{"formula": "O-covered Mo(110) (0.50 ML, threefold sites, 2×1)", "case": "surface Mo atom (bonded to 10 Mo, and to O of the adsorbate; 1.2 Å below the adsorbate-free surface's top heavy atom) beside reacted BuPO3H2 (split into C4H10O3P (on Mo) and H (on O)), adsorbate coverage of 0.55 per nm²", "xc": "r2SCAN+rVV10", "remark": "other products may be lower", "minimum bond distance r_min(Mo–Mo) [Å]": 2.55, "Mo-Mo bond length (max) [Å]": 3.21, "Mo(surface)-O(adsorbate) bond distance [Å]": 2.16}